First-principles data

P63/mmc Tm(10-10) on Cmcm Ta3N5(110) was studied in r²SCAN+rVV10, where its minimum interfacial distance equals 2.29 angstrom and its interfacial dipole equals -0.59 eV.
crystalline HfMoN2 on amorphous ZrO2 with 4.5 O/nm² between them was studied in r²SCAN with HSE06 band edges (remark: a learned potential made the glass; doubtful), where its ΦBp equals 3.246 eV.
a film of Si(110) on AlInP₂(112) [zincblende (110)], coincidence cell 2 was studied in r²SCAN+rVV10 (remark: not checked against measurements), where its valence band offset of Si with respect to AlInP₂ equals 0.35 eV and its conduction band offset of Si with respect to AlInP₂ equals -0.71 eV.
Within r²SCAN with HSE06 band edges, an Ag/InGaAs₂(110) Schottky contact (remark: this method failed a lab check: a barrier's change between two contacts on one III–V crystal; this method failed a lab check: a barrier's change between two nitrides or other such compounds on Si or Ge) is found to have a ΦBn of 0.16 eV and a ΦBp of 0.36 eV.
P63/mmc Nb4AlC3(0001) on Fm-3m Ca(100) was studied in r²SCAN+rVV10, where its work of separation equals 1.90 J m-2, its minimum interfacial distance equals 3.19 angstrom and its ΔΦ (Nb₄AlC₃ relative to Ca) equals 1.73 eV.
Within r²SCAN+rVV10 with HSE06 band edges, WTeSe on MoTe2 (remark: this method failed a lab check: barrier for holes) is found to have a valence band offset of MoTe₂ with respect to WTeSe of 0.279 eV.
Within r²SCAN+rVV10, fcc Co(110) on top of SrV₂O₆(001) is found to have a minimum interfacial distance of 1.87 angstrom and an interfacial dipole of -0.04 eV.
an In(101)/NbB(010) (CrB structure) stack was studied in r²SCAN+rVV10, where its work of separation equals 3.06 J m-2, its min(W_sep, 2γ_metal) equals 1.03 J m-2, its wetting angle equals 0 ° and its interlayer distance at the interface equals 2.09 angstrom.
Pd2Si on ZnS(001) was studied in r2SCAN, where its energy per unit interface area equals 1.36 J m-2.
Within r2SCAN, a solid solution of molybdenum in copper at a temperature of 750 K is found to have an intergranular segregation free energy of -0.431 eV, a segregation energy at the most favorable site of -0.563 eV and a volume misfit of the solute atom of 5.629 Å^3.
FePb on amorphous Al2O3 was studied in r²SCAN with HSE06 band edges (remark: a learned potential made the glass; doubtful), where its ΦBp equals 4.136 eV.
PbTe(110) on top of KMgH₃(110) was studied in r²SCAN+rVV10, where its work of separation equals 0.56 J m-2, its minimum interfacial distance equals 2.24 angstrom and its interfacial dipole equals 0.69 eV.
a Sn(100)/TiO₂(101) (rutile structure) stack was studied in r²SCAN+rVV10 with HSE06 band edges, where its ΦBn equals 0.35 eV.
Within r²SCAN+rVV10, Rh(111) on V-ended SrVO3(001) (cubic perovskite structure) is found to have an interlayer distance at the interface of 2.07 angstrom.
Within r2SCAN, amorphous Zr0.6Ta0.4O2.2 on GaAs (remark: a learned potential made the glass; this method failed its lab check) is found to have an insulator mass density ρ of 6.097 g/cc and an insulator's high-frequency relative permittivity ε∞ of 4.300.
R3m BaTiO3(11-20) on R-3m Cs2O(0001) was studied in r²SCAN+rVV10 with HSE06 band edges, where its valence band offset of BaTiO₃ with respect to Cs₂O equals -3.15 eV and its conduction band offset of BaTiO₃ with respect to Cs₂O equals -1.75 eV.
Within r²SCAN+rVV10 with HSE06 band edges, VTc(110) on a cubic LaAlO₃(110) substrate (remark: this method failed a lab check: a barrier's change between two metals on one substrate) is found to have a ΦBn of 0.98 eV and a ΦBp of 3.89 eV.
Within r²SCAN with HSE06 band edges, a NiSi₂/Cd₂SeTe(001) Schottky contact (remark: this method failed a lab check: a barrier's change between two contacts on one III–V crystal; this method failed a lab check: a barrier's change between two nitrides or other such compounds on Si or Ge) is found to have a ΦBn of 0.31 eV and a ΦBp of 0.79 eV.
Within a dielectric-dependent hybrid + spin-orbit coupling, the junction between BiGa₀.₂₅Sc₀.₇₅O₃ and Sr₀.₅Pb₀.₅TiO₃, coherently strained to (001)-oriented BiGa₀.₂₅Sc₀.₇₅O₃ is found to have a valence band offset of BiGa₀.₂₅Sc₀.₇₅O₃ with respect to Sr₀.₅Pb₀.₅TiO₃ of -0.027 eV, a computed Eg(BiGa₀.₂₅Sc₀.₇₅O₃) of 3.355 eV and a computed Eg(Sr₀.₅Pb₀.₅TiO₃) of 2.618 eV.
Within r2SCAN, a crystalline Hf₃AlN₄ gate on a-Al₂O₃, with 2 interfacial O atoms per nm² (remark: a learned potential made the glass) is found to have a vacuum work function of the separated metal slab of 4.564 eV and an unrelaxed interfacial separation energy per unit area of 4.028 J m-2.
Within HSE06 + spin-orbit coupling, the junction between Al₀.₈₇₅Ga₀.₁₂₅As₀.₈₁₂₅P₀.₁₈₇₅ and GaAs, coherently strained to (001)-oriented GaAs is found to have a conduction band offset of GaAs with respect to Al₀.₈₇₅Ga₀.₁₂₅As₀.₈₁₂₅P₀.₁₈₇₅ of -0.066 eV, a valence band offset of Al₀.₈₇₅Ga₀.₁₂₅As₀.₈₁₂₅P₀.₁₈₇₅ with respect to GaAs of -0.579 eV, a computed Eg(Al₀.₈₇₅Ga₀.₁₂₅As₀.₈₁₂₅P₀.₁₈₇₅) of 1.949 eV and a computed Eg(GaAs) of 1.304 eV.
Co₂B(101) on top of orthorhombic BaTiO₃(100) was studied in r²SCAN+rVV10 (remark: this method failed a lab check: work of separation), where its work of separation equals 2.09 J m-2.
In₂AsP covered by a-Ga₀.₉Hf₀.₁O₁.₁₃N₀.₂₈ was studied in r2SCAN (remark: a learned potential made the glass; this method failed its lab check), where its insulator mass density ρ equals 5.482 g/cc and its insulator's high-frequency relative permittivity ε∞ equals 3.840.
amorphous In0.7Ti0.3O1.2N0.3 on 4H-SiC was studied in r²SCAN with hybrid band edges (remark: a learned potential made the glass; this method failed a lab check: barrier for electrons), where its conduction band offset (In₀.₇Ti₀.₃O₁.₂N₀.₃ minus 4H-SiC) equals -1.691 eV.